- Si(001)-(2×1) surface terminated with hydrogen except at the reaction site, band of the antisymmetric Ge-H stretch of GeH3 bonded to Ge (4 modes per cell) at the reacting site after the step Ge2H6(g) → GeH3* + GeH3* (at neighbouring atoms of two dimers in one row (bare Ge and bare Ge)), 2.4 nm² surface cell: DFT (PBEsol) (remark: the product may have lower forms) bond length averaged over the stretching bonds 1.537 Å